First-principles data

compound & symmetry & theory & remark & mixing enthalpy with respect to I4/m Ba$_2$YTaO$_6$ and I4/m Sr$_2$YTaO$_6$ [meV atom⁻¹] \\
\hline
BaO$_6$SrTaY & I$\bar{4}$, #82 & MACE-MPA-0 (machine-learned potential) & doubtful: the cell and its end members may not have kept one structure & 5.690 \\